Calculations on an O atom (of a hydroxyl; neighbours Ga at 1.84 Å (which has 4 O), In at 2.13 Å (6 O); H at 1.029 Å; 1.03 Å from the defect) at interstitial H (charge -1; as a hydroxyl; nearest metals Ga at 2.1 Å, Ga at 2.3 Å, In at 2.4 Å, Zn at 2.7 Å and Zn at 3.2 Å) in a-In–Ga–Zn–O with cation ratio In:Ga:Zn = 2:3:1 with r2SCAN meta-GGA (remark: not checked against measurements; a learned potential made the glass; the structure isn't a minimum in HSE06; metals trap two of the electrons, and in HSE06 such forms are almost never as stable as charge +1; without the cell's charged background, about 0.2 eV higher per unit of positive charge; with the core hole its sign may differ) yield an O 1s BE shift (initial state only) vs. mean O BE of the defect-free film of 0.26 eV and an initial-state O 1s core-level shift (CLS) from the same atom's binding energy in the pristine structure of 0.29 eV.
Calculations on an O atom (neighbours Ga at 1.81 Å (which has 4 O), Zn at 2.01 Å (4 O), Zn at 2.06 Å (5 O), In at 2.24 Å (7 O)) in amorphous In-Ga-Zn oxide (In:Ga:Zn = 1:2:1) (defect-free, quenched sample 5) with r2SCAN meta-GGA (remark: not checked against measurements; a learned potential made the glass) yield an O 1s BE shift (initial state only) vs. mean O BE of the defect-free film of -0.47 eV.
Calculations on an O atom (bonded to 1 In and 3 Zn; 3.15 Å from the defect) at an O vacancy holding two H (charge +2; as one H on metal and a hydroxyl; the missing O was bonded to 2 In and 1 Zn; nearest metals Zn at 1.9 Å, In at 2.0 Å, In at 2.0 Å, In at 3.2 Å and Zn at 3.9 Å) in amorphous In-Zn oxide (In:Zn = 1:2) with r2SCAN meta-GGA (remark: not checked against measurements; a learned potential made the glass; without the cell's charged background, about 0.2 eV higher per unit of positive charge; with the core hole its sign may differ) yield an O 1s BE shift (initial state only) vs. mean O BE of the defect-free film of -0.10 eV and an initial-state O 1s core-level shift (CLS) from the same atom's binding energy in the pristine structure of 0.03 eV.
Calculations on an O atom (bonded to 2 In and 2 Zn; 3.69 Å from the defect) at an O vacancy holding two H (charge +2; as one H on metal and a hydroxyl; the missing O was bonded to 1 In, 1 Ga and 2 Zn; nearest metals Zn at 2.0 Å, Zn at 2.0 Å, In at 2.2 Å, Ga at 2.4 Å and Zn at 3.4 Å) in a-In–Ga–Zn–O with cation ratio In:Ga:Zn = 1:1:2 with r2SCAN meta-GGA (remark: not checked against measurements; a learned potential made the glass; without the cell's charged background, about 0.2 eV higher per unit of positive charge; with the core hole its sign may differ) yield an O 1s BE shift (initial state only) vs. mean O BE of the defect-free film of 0.02 eV and an initial-state O 1s core-level shift (CLS) from the same atom's binding energy in the pristine structure of 0.21 eV.
With r2SCAN meta-GGA, we obtain for an O atom (bonded to 1 In and 2 Ga; 2.61 Å from the defect) at interstitial H (charge -1; as H on metal; nearest metals Zn at 1.7 Å, In at 1.8 Å, Ga at 2.8 Å, Ga at 2.9 Å and Ga at 3.4 Å) in amorphous In-Ga-Zn oxide (In:Ga:Zn = 1:4:1) (remark: not checked against measurements; a learned potential made the glass; usually not the lowest form at this charge; without the cell's charged background, about 0.2 eV higher per unit of positive charge; with the core hole its sign may differ) an O 1s BE shift (initial state only) vs. mean O BE of the defect-free film of -0.37 eV and an initial-state O 1s core-level shift (CLS) from the same atom's binding energy in the pristine structure of -0.40 eV.
With r2SCAN meta-GGA, we obtain for an O atom (bonded to 1 In and 3 Zn; 3.38 Å from the defect) at an O vacancy holding one H (charge -1; as H on metal; the missing O was bonded to 2 In and 2 Zn; nearest metals Zn at 1.7 Å, In at 1.8 Å, Zn at 2.0 Å, In at 2.4 Å and In at 3.5 Å) in a-In–Ga–Zn–O with cation ratio In:Ga:Zn = 2:1:3 (remark: not checked against measurements; a learned potential made the glass; it may ionize in a larger cell; metals trap two of the electrons, and in HSE06 such forms are almost never as stable as charge +1; without the cell's charged background, about 0.2 eV higher per unit of positive charge; with the core hole its sign may differ) an O 1s BE shift (initial state only) vs. mean O BE of the defect-free film of 0.16 eV and an initial-state O 1s core-level shift (CLS) from the same atom's binding energy in the pristine structure of 0.10 eV.
Calculations on an O atom (bonded to 1 In, 1 Ga and 2 Zn; 3.93 Å from the defect) at interstitial H (charge -1; as a hydroxyl; nearest metals Ga at 2.3 Å, Zn at 2.4 Å, In at 2.7 Å, Zn at 2.8 Å and In at 2.9 Å) in a-In–Ga–Zn–O with cation ratio In:Ga:Zn = 5:1:3 with r2SCAN meta-GGA (remark: not checked against measurements; a learned potential made the glass; it may ionize in a larger cell; metals trap two of the electrons, and in HSE06 such forms are almost never as stable as charge +1; includes a lasting rearrangement of the glass; without the cell's charged background, about 0.2 eV higher per unit of positive charge; with the core hole its sign may differ) yield an O 1s BE shift (initial state only) vs. mean O BE of the defect-free film of -0.34 eV and an initial-state O 1s core-level shift (CLS) from the same atom's binding energy in the pristine structure of -0.05 eV.
With r2SCAN meta-GGA, we obtain for an O atom (bonded to 4 Ga; 2.88 Å from the defect) at interstitial H (charge -1; as a hydroxyl; nearest metals Ga at 2.5 Å, Ga at 2.5 Å, Ga at 2.7 Å, Ga at 2.9 Å and Ga at 3.1 Å) in am-Ga2O3 (remark: not checked against measurements; a learned potential made the glass; metals trap two of the electrons; without the cell's charged background, about 0.2 eV higher per unit of positive charge; with the core hole its sign may differ) an O 1s BE shift (initial state only) vs. mean O BE of the defect-free film of 0.14 eV and an initial-state O 1s core-level shift (CLS) from the same atom's binding energy in the pristine structure of 0.73 eV.
With r2SCAN meta-GGA, we obtain for an O atom (bonded to 1 In, 1 Ga and 1 Zn; 3.19 Å from the defect) at an O vacancy holding one H (charge -1; as H on metal; the missing O was bonded to 1 Ga and 3 Zn; nearest metals Zn at 1.5 Å, Ga at 1.7 Å, Zn at 2.0 Å, Zn at 2.3 Å and Ga at 3.5 Å) in a-In–Ga–Zn–O with cation ratio In:Ga:Zn = 1:3:6 (remark: not checked against measurements; a learned potential made the glass; metals trap two of the electrons, and in HSE06 such forms are almost never as stable as charge +1; without the cell's charged background, about 0.2 eV higher per unit of positive charge; with the core hole its sign may differ) an O 1s BE shift (initial state only) vs. mean O BE of the defect-free film of -0.73 eV and an initial-state O 1s core-level shift (CLS) from the same atom's binding energy in the pristine structure of -0.41 eV.
With r2SCAN meta-GGA, we obtain for an O atom (bonded to 3 In and 1 Zn; 3.98 Å from the defect) at interstitial H (charge +1; as a hydroxyl; nearest metals Zn at 2.5 Å, In at 2.6 Å, In at 2.6 Å, In at 3.0 Å and Zn at 3.2 Å) in amorphous In-Zn mixed oxide with a molar In-to-Zn ratio of 5:1 (remark: not checked against measurements; a learned potential made the glass; without the cell's charged background, about 0.2 eV higher per unit of positive charge; with the core hole its sign may differ) an O 1s BE shift (initial state only) vs. mean O BE of the defect-free film of 0.19 eV and an initial-state O 1s core-level shift (CLS) from the same atom's binding energy in the pristine structure of 0.04 eV.
Calculations on an O atom (bonded to 1 Ga and 3 Zn; 3.99 Å from the defect) at interstitial H (charge +1; as a hydroxyl; nearest metals Zn at 2.4 Å, Ga at 2.4 Å, Zn at 2.4 Å, Ga at 2.6 Å and Zn at 3.0 Å) in amorphous Ga-Zn oxide (Ga:Zn = 1:1) with r2SCAN meta-GGA (remark: not checked against measurements; a learned potential made the glass; without the cell's charged background, about 0.2 eV higher per unit of positive charge; with the core hole its sign may differ) yield an O 1s BE shift (initial state only) vs. mean O BE of the defect-free film of 0.61 eV and an initial-state O 1s core-level shift (CLS) from the same atom's binding energy in the pristine structure of 0.15 eV.
Calculations on an O atom (bonded to 1 Ga and 3 Zn; 3.03 Å from the defect) at an O vacancy (charge 0; the missing O was bonded to 2 Ga and 2 Zn; nearest metals Zn at 1.6 Å, Zn at 1.6 Å, Ga at 1.9 Å, Ga at 2.5 Å and Ga at 3.5 Å) in amorphous Ga-Zn mixed oxide with a molar Ga-to-Zn ratio of 2:1 with r2SCAN meta-GGA (remark: not checked against measurements; a learned potential made the glass; with the core hole its sign may differ) yield an O 1s BE shift (initial state only) vs. mean O BE of the defect-free film of 0.33 eV and an initial-state O 1s core-level shift (CLS) from the same atom's binding energy in the pristine structure of -0.18 eV.
With r2SCAN meta-GGA, we obtain for an O atom (of a hydroxyl; neighbours In at 2.11 Å (which has 5 O), In at 2.28 Å (6 O); H at 0.994 Å; 0.99 Å from the defect) at interstitial H (charge +1; as a hydroxyl; nearest metals Zn at 2.5 Å, In at 2.6 Å, In at 2.6 Å, Zn at 2.7 Å and In at 2.8 Å) in amorphous In-Zn mixed oxide with a molar In-to-Zn ratio of 2:1 (remark: not checked against measurements; a learned potential made the glass; without the cell's charged background, about 0.2 eV higher per unit of positive charge; with the core hole its sign may differ) an O 1s BE shift (initial state only) vs. mean O BE of the defect-free film of 0.49 eV and an initial-state O 1s core-level shift (CLS) from the same atom's binding energy in the pristine structure of 1.07 eV.
With r2SCAN meta-GGA, we obtain for an O atom (bonded to 1 In and 2 Ga; 3.69 Å from the defect) at interstitial H (charge -1; as a hydroxyl; nearest metals In at 2.6 Å, In at 2.8 Å, In at 2.8 Å, In at 2.8 Å and Ga at 2.8 Å) in amorphous In-Ga mixed oxide with a molar In-to-Ga ratio of 2:1 (remark: not checked against measurements; a learned potential made the glass; metals trap two of the electrons, and in HSE06 such forms are almost never as stable as charge +1; includes a lasting rearrangement of the glass; without the cell's charged background, about 0.2 eV higher per unit of positive charge; with the core hole its sign may differ) an O 1s BE shift (initial state only) vs. mean O BE of the defect-free film of 0.30 eV and an initial-state O 1s core-level shift (CLS) from the same atom's binding energy in the pristine structure of 0.10 eV.
With r2SCAN meta-GGA, we obtain for an O atom (bonded to 4 In; 3.00 Å from the defect) at an O vacancy holding one H (charge +1; as H on metal; the missing O was bonded to 4 In; nearest metals In at 2.0 Å, In at 2.4 Å, In at 2.5 Å, In at 2.6 Å and In at 3.4 Å) in am-In2O3 (remark: not checked against measurements; a learned potential made the glass; without the cell's charged background, about 0.2 eV higher per unit of positive charge; with the core hole its sign may differ) an O 1s BE shift (initial state only) vs. mean O BE of the defect-free film of -0.03 eV and an initial-state O 1s core-level shift (CLS) from the same atom's binding energy in the pristine structure of 0.01 eV.
Calculations on an O atom (bonded to 2 In, 1 Ga and 1 Zn; 3.97 Å from the defect) at an O vacancy holding one H (charge +1; as H on metal; the missing O was bonded to 2 In and 1 Ga; nearest metals In at 1.9 Å, In at 2.1 Å, Ga at 2.7 Å, Ga at 3.1 Å and Ga at 3.4 Å) in a-In–Ga–Zn–O with cation ratio In:Ga:Zn = 3:2:1 with r2SCAN meta-GGA (remark: not checked against measurements; a learned potential made the glass; without the cell's charged background, about 0.2 eV higher per unit of positive charge; with the core hole its sign may differ) yield an O 1s BE shift (initial state only) vs. mean O BE of the defect-free film of 0.32 eV and an initial-state O 1s core-level shift (CLS) from the same atom's binding energy in the pristine structure of -0.01 eV.
Calculations on an O atom (bonded to 4 Zn; 3.79 Å from the defect) at an O vacancy (charge 0; the missing O was bonded to 1 Ga and 3 Zn; nearest metals Zn at 1.7 Å, Zn at 1.8 Å, Zn at 1.9 Å, Ga at 3.0 Å and Zn at 3.2 Å) in amorphous Ga-Zn mixed oxide with a molar Ga-to-Zn ratio of 1:2 with r2SCAN meta-GGA (remark: not checked against measurements; a learned potential made the glass; includes a lasting rearrangement of the glass; with the core hole its sign may differ) yield an O 1s BE shift (initial state only) vs. mean O BE of the defect-free film of -0.35 eV and an initial-state O 1s core-level shift (CLS) from the same atom's binding energy in the pristine structure of -0.22 eV.
Calculations on an O atom (bonded to 2 In and 2 Zn; 2.83 Å from the defect) at interstitial H (charge -1; as H on metal; nearest metals Zn at 1.6 Å, Zn at 1.7 Å, Zn at 2.7 Å, In at 2.9 Å and Zn at 3.2 Å) in amorphous In-Zn mixed oxide with a molar In-to-Zn ratio of 1:3 with r2SCAN meta-GGA (remark: not checked against measurements; a learned potential made the glass; usually not the lowest form at this charge; includes a lasting rearrangement of the glass; without the cell's charged background, about 0.2 eV higher per unit of positive charge; with the core hole its sign may differ) yield an O 1s BE shift (initial state only) vs. mean O BE of the defect-free film of -0.18 eV and an initial-state O 1s core-level shift (CLS) from the same atom's binding energy in the pristine structure of -0.05 eV.
With r2SCAN meta-GGA, we obtain for an O atom (bonded to 3 In; to 3 In and 1 Zn without the defect; 2.54 Å from the defect) at an O vacancy with one H 2.2 Å away (charge -1; as H on metal; the missing O was bonded to 1 In, 1 Ga and 2 Zn; the metals nearest to the vacant site are Zn at 1.4 Å, Ga at 1.5 Å, Zn at 2.0 Å, In at 2.4 Å and Zn at 3.4 Å) in a-In–Ga–Zn–O with cation ratio In:Ga:Zn = 4:2:3 (remark: not checked against measurements; a learned potential made the glass; it may ionize in a larger cell; metals trap two of the electrons, and in HSE06 such forms are almost never as stable as charge +1; without the cell's charged background, about 0.2 eV higher per unit of positive charge; with the core hole its sign may differ) an O 1s BE shift (initial state only) vs. mean O BE of the defect-free film of -0.20 eV and an initial-state O 1s core-level shift (CLS) from the same atom's binding energy in the pristine structure of -0.23 eV.
With r2SCAN meta-GGA, we obtain for an O atom (bonded to 1 In and 2 Ga; 3.59 Å from the defect) at an O vacancy (charge 0; the missing O was bonded to 2 In and 1 Ga; nearest metals In at 1.6 Å, Ga at 1.8 Å, In at 2.7 Å, Ga at 3.0 Å and Ga at 3.3 Å) in amorphous In-Ga oxide (In:Ga = 1:2) (remark: not checked against measurements; a learned potential made the glass; with the core hole its sign may differ) an O 1s BE shift (initial state only) vs. mean O BE of the defect-free film of 0.45 eV and an initial-state O 1s core-level shift (CLS) from the same atom's binding energy in the pristine structure of -0.12 eV.
With r2SCAN meta-GGA, we obtain for an O atom (bonded to 3 Ga; 2.58 Å from the defect) at interstitial H (charge -1; as H on metal; nearest metals Ga at 1.6 Å, Ga at 1.7 Å, Ga at 2.7 Å, Ga at 3.1 Å and Ga at 3.1 Å) in amorphous In-Ga oxide (In:Ga = 1:5) (remark: not checked against measurements; a learned potential made the glass; usually not the lowest form at this charge; without the cell's charged background, about 0.2 eV higher per unit of positive charge; with the core hole its sign may differ) an O 1s BE shift (initial state only) vs. mean O BE of the defect-free film of -0.86 eV and an initial-state O 1s core-level shift (CLS) from the same atom's binding energy in the pristine structure of -0.44 eV.
With r2SCAN meta-GGA, we obtain for an O atom (bonded to 4 Zn; 3.47 Å from the defect) at an O vacancy (charge 0; the missing O was bonded to 3 Zn; nearest metals Zn at 1.6 Å, Zn at 1.7 Å, Zn at 2.1 Å, Zn at 3.0 Å and Zn at 3.0 Å) in a-In–Ga–Zn–O with cation ratio In:Ga:Zn = 1:1:4 (remark: not checked against measurements; a learned potential made the glass; with the core hole its sign may differ) an O 1s BE shift (initial state only) vs. mean O BE of the defect-free film of 0.18 eV and an initial-state O 1s core-level shift (CLS) from the same atom's binding energy in the pristine structure of 0.09 eV.
With r2SCAN meta-GGA, we obtain for an O atom (bonded to 3 Ga; 3.65 Å from the defect) at an O vacancy (charge +2; the missing O was bonded to 3 Ga; nearest metals Ga at 2.2 Å, Ga at 2.3 Å, Ga at 2.4 Å, Ga at 2.9 Å and Ga at 3.3 Å) in amorphous Ga-Zn mixed oxide with a molar Ga-to-Zn ratio of 5:1 (remark: not checked against measurements; a learned potential made the glass; without the cell's charged background, about 0.2 eV higher per unit of positive charge; with the core hole its sign may differ) an O 1s BE shift (initial state only) vs. mean O BE of the defect-free film of 0.17 eV and an initial-state O 1s core-level shift (CLS) from the same atom's binding energy in the pristine structure of 0.15 eV.
Calculations on an O atom (bonded to 2 In and 1 Ga; to 2 In and 2 Ga without the defect; 2.66 Å from the defect) at an O vacancy (charge +2; the missing O was bonded to 2 In and 2 Ga; nearest metals Ga at 2.0 Å, Ga at 2.1 Å, In at 2.4 Å, In at 2.5 Å and Ga at 3.2 Å) in amorphous In-Ga mixed oxide with a molar In-to-Ga ratio of 1:1 with r2SCAN meta-GGA (remark: not checked against measurements; a learned potential made the glass; without the cell's charged background, about 0.2 eV higher per unit of positive charge; with the core hole its sign may differ) yield an O 1s BE shift (initial state only) vs. mean O BE of the defect-free film of -0.12 eV and an initial-state O 1s core-level shift (CLS) from the same atom's binding energy in the pristine structure of -0.15 eV.
With r2SCAN meta-GGA, we obtain for an O atom (neighbours Ga at 1.77 Å (which has 5 O), Ga at 1.82 Å (5 O); 2.56 Å from the defect) at interstitial H (charge -1; as H on metal; nearest metals In at 1.8 Å, In at 2.2 Å, In at 2.8 Å, Ga at 3.6 Å and In at 3.6 Å) in a-In–Ga–Zn–O with cation ratio In:Ga:Zn = 3:1:1 (remark: not checked against measurements; a learned potential made the glass; the structure isn't a minimum in HSE06; usually not the lowest form at this charge; includes a lasting rearrangement of the glass; without the cell's charged background, about 0.2 eV higher per unit of positive charge; with the core hole its sign may differ) an O 1s BE shift (initial state only) vs. mean O BE of the defect-free film of -1.27 eV and an initial-state O 1s core-level shift (CLS) from the same atom's binding energy in the pristine structure of -0.48 eV.
With r2SCAN meta-GGA, we obtain for an O atom (bonded to 3 In; 2.79 Å from the defect) at an O vacancy (charge +2; the missing O was bonded to 4 In; nearest metals In at 2.0 Å, In at 2.6 Å, In at 2.6 Å, In at 2.7 Å and In at 3.6 Å) in a-In–Ga–Zn–O with cation ratio In:Ga:Zn = 4:1:1 (remark: not checked against measurements; a learned potential made the glass; includes a lasting rearrangement of the glass; without the cell's charged background, about 0.2 eV higher per unit of positive charge; with the core hole its sign may differ) an O 1s BE shift (initial state only) vs. mean O BE of the defect-free film of -0.28 eV and an initial-state O 1s core-level shift (CLS) from the same atom's binding energy in the pristine structure of 0.13 eV.
Calculations on an O atom (bonded to 1 In, 1 Ga and 1 Zn; 3.88 Å from the defect) at interstitial H (charge +1; as a hydroxyl; nearest metals Ga at 2.4 Å, Ga at 2.6 Å, Ga at 2.8 Å, In at 3.1 Å and Zn at 3.1 Å) in a-In–Ga–Zn–O with cation ratio In:Ga:Zn = 2:1:1 with r2SCAN meta-GGA (remark: not checked against measurements; a learned potential made the glass; without the cell's charged background, about 0.2 eV higher per unit of positive charge; with the core hole its sign may differ) yield an O 1s BE shift (initial state only) vs. mean O BE of the defect-free film of 0.34 eV and an initial-state O 1s core-level shift (CLS) from the same atom's binding energy in the pristine structure of -0.04 eV.
Calculations on an O atom (bonded to 1 In and 3 Zn; 3.61 Å from the defect) at interstitial H (charge -1; as a hydroxyl; nearest metals Zn at 2.4 Å, Zn at 2.4 Å, Zn at 2.7 Å, Zn at 2.7 Å and Zn at 3.0 Å) in amorphous In-Zn mixed oxide with a molar In-to-Zn ratio of 1:5 with r2SCAN meta-GGA (remark: not checked against measurements; a learned potential made the glass; it may ionize in a larger cell; metals trap two of the electrons, and in HSE06 such forms are almost never as stable as charge +1; includes a lasting rearrangement of the glass; without the cell's charged background, about 0.2 eV higher per unit of positive charge; with the core hole its sign may differ) yield an O 1s BE shift (initial state only) vs. mean O BE of the defect-free film of 0.33 eV and an initial-state O 1s core-level shift (CLS) from the same atom's binding energy in the pristine structure of -0.13 eV.
With r2SCAN meta-GGA, we obtain for an O atom (bonded to 2 In and 2 Zn; 2.98 Å from the defect) at an O vacancy holding two H (charge +2; as one H on metal and a hydroxyl; the missing O was bonded to 4 Zn; nearest metals Zn at 1.9 Å, Zn at 1.9 Å, Zn at 2.0 Å, Zn at 2.0 Å and Ga at 3.6 Å) in a-In–Ga–Zn–O with cation ratio In:Ga:Zn = 5:1:6 (remark: not checked against measurements; a learned potential made the glass; without the cell's charged background, about 0.2 eV higher per unit of positive charge; with the core hole its sign may differ) an O 1s BE shift (initial state only) vs. mean O BE of the defect-free film of 0.17 eV and an initial-state O 1s core-level shift (CLS) from the same atom's binding energy in the pristine structure of 0.01 eV.
Calculations on an O atom (bonded to 2 In and 1 Ga; 3.73 Å from the defect) at interstitial H (charge +1; as a hydroxyl; nearest metals In at 2.7 Å, In at 2.7 Å, In at 2.8 Å, In at 2.9 Å and In at 3.0 Å) in amorphous In-Ga mixed oxide with a molar In-to-Ga ratio of 3:1 with r2SCAN meta-GGA (remark: not checked against measurements; a learned potential made the glass; includes a lasting rearrangement of the glass; without the cell's charged background, about 0.2 eV higher per unit of positive charge; with the core hole its sign may differ) yield an O 1s BE shift (initial state only) vs. mean O BE of the defect-free film of -0.32 eV and an initial-state O 1s core-level shift (CLS) from the same atom's binding energy in the pristine structure of 0.15 eV.
Calculations on an O atom (bonded to 1 In, 1 Ga and 1 Zn; 3.14 Å from the defect) at interstitial H (charge -1; as H on metal; nearest metals Zn at 1.6 Å, Zn at 1.8 Å, Zn at 3.0 Å, Zn at 3.6 Å and Ga at 3.7 Å) in amorphous In-Ga-Zn oxide (In:Ga:Zn = 3:1:2) with r2SCAN meta-GGA (remark: not checked against measurements; a learned potential made the glass; usually not the lowest form at this charge; includes a lasting rearrangement of the glass; without the cell's charged background, about 0.2 eV higher per unit of positive charge; with the core hole its sign may differ) yield an O 1s BE shift (initial state only) vs. mean O BE of the defect-free film of -0.40 eV and an initial-state O 1s core-level shift (CLS) from the same atom's binding energy in the pristine structure of 0.10 eV.
Calculations on an O atom (bonded to 2 In, 1 Ga and 1 Zn; 2.91 Å from the defect) at an O vacancy (charge 0; the missing O was bonded to 1 In, 1 Ga and 1 Zn; nearest metals Ga at 1.6 Å, In at 1.6 Å, Zn at 2.0 Å, In at 3.3 Å and Zn at 3.4 Å) in a-In–Ga–Zn–O with cation ratio In:Ga:Zn = 2:1:2 with r2SCAN meta-GGA (remark: not checked against measurements; a learned potential made the glass; with the core hole its sign may differ) yield an O 1s BE shift (initial state only) vs. mean O BE of the defect-free film of 0.54 eV and an initial-state O 1s core-level shift (CLS) from the same atom's binding energy in the pristine structure of -0.13 eV.